First-principles data

Crystal; Space group; Theory; Result
TiFeIr6; P4/mmm, No. 123; r2SCAN; "nearest neighbours (Ir–Ir) 2.67 Å; nearest neighbours (Fe–Ir) 2.69 Å; nearest neighbours (Ti–Ir) 2.71 Å"
BaCu2P2; I4/mmm, No. 139; r2SCAN; "nearest neighbours (P–P) 2.44 Å; nearest neighbours (Cu–P) 2.47 Å; nearest neighbours (Ba–Cu) 3.24 Å"
Hf3Pt3Sb4; I-43d, No. 220; r2SCAN; "nearest neighbours (Pt–Sb) 2.67 Å; nearest neighbours (Hf–Pt) 2.88 Å"
CaPdPt2B; P4/mmm, No. 123; r2SCAN; "nearest neighbours (Pt–B) 2.10 Å; nearest neighbours (Pd–B) 2.23 Å; nearest neighbours (Ca–Pd) 2.97 Å"
Eu4Sb2O; I4/mmm; r²SCAN+rVV10; "nearest neighbours (Eu–O) 2.42 Å; nearest neighbours (Eu–Sb) 3.27 Å"
NbRh5; Cmmm; r2SCAN; "nearest neighbours (Nb–Rh) 2.68 Å; nearest neighbours (Rh–Rh) 2.69 Å"
HgGa2Po4; I-4, No. 82; r²SCAN+rVV10; "nearest neighbours (Ga–Po) 2.73 Å; nearest neighbours (Hg–Po) 2.91 Å"
SrY2IrO6; P2_1/c, No. 14; r2SCAN; "nearest neighbours (Ir–O) 1.97 Å; nearest neighbours (Y–O) 2.23 Å; nearest neighbours (Sr–O) 2.32 Å"
K4Rh3IrS8; R-3m, No. 166; r2SCAN; "nearest neighbours (Ir–S) 2.41 Å; nearest neighbours (Rh–S) 2.42 Å; nearest neighbours (K–S) 3.09 Å"
La4Ti2O4Se5; Cmc2_1, No. 36; r2SCAN; "nearest neighbours (Ti–O) 1.88 Å; nearest neighbours (La–O) 2.29 Å; nearest neighbours (Ti–Se) 2.57 Å; nearest neighbours (La–Se) 3.06 Å"
LaPd2ZnGa; I-4m2, No. 119; r2SCAN; "nearest neighbours (Pd–Ga) 2.53 Å; nearest neighbours (Pd–Zn) 2.53 Å; nearest neighbours (La–Pd) 3.30 Å"
MoRu2Zn; Fm-3m; r2SCAN; "nearest neighbours (Mo–Ru) 2.63 Å; nearest neighbours (Ru–Zn) 2.63 Å"
BaZnGe; P6_3/mmc, No. 194; r2SCAN; "nearest neighbours (Zn–Ge) 2.55 Å; nearest neighbours (Ba–Zn) 3.54 Å"
RbAuSeS2; C2/c, No. 15; r²SCAN+rVV10; "nearest neighbours (Se–S) 2.26 Å; nearest neighbours (Au–S) 2.30 Å; nearest neighbours (Rb–S) 3.27 Å"
LaTiNbGe2; I-4m2, No. 119; r2SCAN; "nearest neighbours (Ge–Ge) 2.67 Å; nearest neighbours (Nb–Ge) 2.68 Å; nearest neighbours (Ti–Ge) 2.68 Å; nearest neighbours (La–Ge) 3.21 Å"
RhZnIn; P-62m; r2SCAN; "nearest neighbours (Rh–Zn) 2.54 Å; nearest neighbours (Rh–In) 2.77 Å"
YPd4Al; Cmmm, No. 65; r2SCAN; "nearest neighbours (Pd–Al) 2.54 Å; nearest neighbours (Y–Pd) 2.91 Å"
PtGa2I6Cl2; C2/m; r²SCAN+rVV10; "nearest neighbours (Ga–Cl) 2.15 Å; nearest neighbours (Ga–I) 2.51 Å; nearest neighbours (Pt–I) 2.62 Å"
C4H4CuIN2S; P-1, No. 2; r²SCAN+rVV10; nearest neighbours (Cu–I) 2.64 Å
Ba2Au4ZnSi3; P-4m2, No. 115; r2SCAN; "nearest neighbours (Au–Si) 2.61 Å; nearest neighbours (Au–Zn) 2.61 Å; nearest neighbours (Ba–Zn) 3.44 Å"
Ba4InTe5; I4, No. 79; r²SCAN+rVV10; "nearest neighbours (In–Te) 2.96 Å; nearest neighbours (Ba–Te) 3.45 Å"
GdIrH3; Cmcm, No. 63; r2SCAN; "nearest neighbours (Ir–H) 1.66 Å; nearest neighbours (Gd–H) 2.37 Å"
CaPuGe2O7; C2, No. 5; r²SCAN+U; "nearest neighbours (Ge–O) 1.74 Å; nearest neighbours (Pu–O) 2.23 Å; nearest neighbours (Ca–O) 2.32 Å"
C11H12O4; Cc; r²SCAN+rVV10; "nearest neighbours (H–O) 0.98 Å; nearest neighbours (C–H) 1.08 Å; nearest neighbours (C–O) 1.35 Å; nearest neighbours (C–C) 1.38 Å"